[DFT (r2SCAN)] Al3 Pd7 (space group C2/m, no. 12), (110)-oriented surface, t_film = 11.6 Å: surface formation energy = 1.8 J m-2
[PBEsol+D3(BJ)] Li1 Se2 Tl1 (space group I-42d, no. 122): calculated largest energy gap near the Fermi level = 0.854 eV, calculated HOMO-LUMO energy gap ΔE_HL = 0.854 eV
[MACE-MPA-0 (machine-learned potential)] Co1 Fe1 Mn14 (space group P4/mmm, no. 123), Ti substituting for Mn (site 1 of 5), 1 in every 28 substituted: substitutional energy = 0.0 eV
[hybrid DFT (HSE06)] hexagonal Ga2S3, Ge substituting for Ga (site 2 of 2), 1 in every 12 substituted (remark: doubtful): calculated largest energy gap near the Fermi level = 1.486 eV; vs expt.: undoped Ga2S3 (Cc): band gap 3.4 eV
[r²SCAN+SOC] ScPtAl (space group Pnma), (001) surface, 11.3 Å film (remark: doubtful: it includes the strain energy of another functional's geometry): surface formation energy = 1.7 J m-2
[DFT (PBEsol)] Co4 Ni3 Pt1 (space group R3m, no. 160), (11-20)-oriented surface, t_film = 6.3 Å: work function Φ = 4.7 eV
[TASK] AgInSeTe (space group Cc): harmonic average of the effective mass of holes over crystal directions = 0.260 m_e
[hybrid DFT (HSE06)] Zr3TiMoC5 (space group Cm), neutral C vacancy (site 5 of 5), 30-atom cell, from the pure elements (remark: doubtful: it includes the strain energy of another functional's geometry): formation energy E_f = -1.0 eV
[DFT (LDA)] rhombohedral perovskite LaGaO3, Hg substituting for Ga, 1 in every 6 substituted (remark: doubtful: it includes the strain energy of another functional's geometry): substitutional energy = 6.6 eV
[DFT (r2SCAN)] Ag2CuSnSe4 (space group I-42m), (100) surface, 14.2 Å film: DOS near E_F (about ±0.2 eV) = 0.499 states/eV per atom
[r²SCAN-L] ordered WS1.75Te0.25 (space group Pm, no. 6), Se substituting for S (site 7 of 7), 1 in every 28 substituted: calculated largest energy gap near the Fermi level = 0.867 eV, calculated HOMO-LUMO energy gap ΔE_HL = 0.867 eV
[PET-OMat-S (machine-learned potential)] Cu2 Ga1 Ni1 Sc4 (space group R-3m, no. 166), (11-20)-oriented surface, t_film = 9.1 Å: surface formation energy = 1.1 J m-2